Simulation summary

KGdO2 in R-3m was studied in r²SCAN, where its density ρ equals 5.70 g cm⁻³, its signed distance to the hull of all other phases (positive above) equals -153 meV/atom and its crystal binding energy relative to isolated atoms equals 5.56 eV per atom. Measurements on KGdO2 (R-3m) find a density of 5.65 g/cm³ (α-NaFeO2 type, powder, directly measured, not X-ray density). HfO2: polar orthorhombic HfO2 with 1 H added, in charge state +1, structure c3eca4 was studied in PBEsol, where its energy relative to the starting structure equals -0.85 eV.